Simulation summary

formula; symmetry; system; method; remark; result; lab value
CoNiRu (11-20); P3m1; film 3.8 angstroms in thickness; r²SCAN; doubtful: it includes the strain energy of another functional's geometry; surface energy γ 2.49 J m-2; -
GaAlAs2; P3m1; neutral As vacancy (site 5 of 6), 36-atom cell; PBE; doubtful; "total spin magnetic moment of the cell 0.500 μB; largest single-site spin moment (m_max) 0.044 μB"; -
HfSTe; P3m1; sheet, layer count 3; vdW-DF-C09; -; cleavage energy 0.42 J m-2; -
CdCl8Zn3; R-3m; sheet, layer count 2; rev-vdW-DF2; -; cleavage energy 0.21 J m-2; -
S2Sn (110); I-42d; film 12.2 angstroms in thickness; r2SCAN+D3(BJ); doubtful: it includes the strain energy of another functional's geometry; surface energy γ 0.72 J m-2; -
ScAlO3; R3c; -; PBE; -; "hole effective mass m_h* harmonically averaged over directions 1.114 mₑ; Voigt–Reuss–Hill shear modulus 98.07 GPa; Hill Young's modulus E_H 248.9 GPa; stiffness matrix element C11 363.5 GPa; stiffness matrix element C12 164.9 GPa"; ScAlO3 (perovskite, Pnma): shear modulus 140 GPa (isotropic aggregate)
corundum-type In2O3 (0001); -; film 7.4 angstroms in thickness; PBEsol; -; surface energy γ 1.17 J m-2; -
HfN3TiZr; Imm2; -; PET-MAD-S 1.6 (machine-learned potential); without LO-TO splitting; top zone-centre optical mode 549 cm-1; -
LiSbTiSnO6; R3; -; MACE-MPA-0 (machine-learned potential); -; bulk modulus B_0 89 GPa; -
N5Nb4Ta; P-6m2; -; PET-OMAD-S (machine-learned potential); -; ΔH_f -1.35 eV atom⁻¹; -
InGaAlN3; Cm; -; PET-MAD-S 1.6 (machine-learned potential); without LO-TO splitting; top zone-centre optical mode 726 cm-1; -
BiSbTe3; R-3m; sheet, 1 layer; PBE+D3(BJ); -; ionization energy 5.05 eV; -
MgO2Zn (11-20); R-3m; film 7.6 angstroms in thickness; HSE06; -; calculated energy gap 2.30 eV; Mg0.5Zn0.5O (alloy): band gap 4.5 eV (film)
Mg3Sb2; P-3m1; neutral native Mg interstitial (Mg(i)), -1.5% biaxial strain in the (0001) plane, 45-atom supercell; BLYP; -; calculated highest occupied to lowest unoccupied eigenvalue gap 0.000 eV; -
GeSe4Sn; C2/m; -; r2SCAN+rVV10; -; calculated E_g^dir 0.467 eV; -
AgAl2Ti (110); P4/mmm; film 6.1 angstroms in thickness; PBE; -; work function Φ 4.20 eV; -